- hexagonal Co9Fe2Sm3C4 (P6/mmm): DFT (PBE) average volume per atom 12 Å³ per atom
- Ni3Au2Cd3 (Pmmm), +0.8% biaxial strain in the (001) plane: PET-OMAD-S (machine-learned potential) (remark: without LO-TO splitting) ω_max(Γ) 204 cm^-1